r²SCAN predicts that the H interstitial at the Si-terminated NiSi2(111)–N-terminated TiN(111) coincidence interphase boundary (most stable site, solute coverage 1 atom per 0.88 nm², 7:12 coincidence cell, 10.9° rotation, TiN strained -2.8% and -2.8%) (remark: an idealized interface, with no sites tried inside the TiN) has a smallest H-N spacing around the H solute of 1.04 angstrom, a Q_Bader(H solute) of 0.37 e and a Voronoi cell volume of the H solute of 10.4 Å^3.